Computed values

According to DFT (r2SCAN), RuTiSc (space group P-62m, No. 189) has a DOS near EF (about ±0.2 eV) of 1.117 states/eV per atom.
At the DFT (r2SCAN) level, Fe2NiSi (space group P4/mmm) shows a DOS near EF (about ±0.2 eV) of 0.529 states/eV per atom, a Fermi-surface average of vF of 3.830 10⁵ m/s, a spin polarisation in the vicinity of the Fermi level of -9.80 %, a stiffness matrix element C11 of 220.4 GPa, a stiffness matrix element C12 of 231.2 GPa and a stiffness matrix element C13 of 116.2 GPa.
At the HISS level, NiMoNb2Ti2 (space group P4mm, No. 99) (+3% (110) biaxial strain, out-of-plane dimension fixed) shows a DOS near EF (about ±0.2 eV) of 0.749 states/eV per atom.
According to DFT (LDA), Pd2Nb (space group Immm, No. 71) (+2.4% (001) biaxial strain, out-of-plane dimension fixed) has a DOS near EF (about ±0.2 eV) of 0.667 states/eV per atom and a Fermi-surface average of vF of 5.052 10⁵ m/s.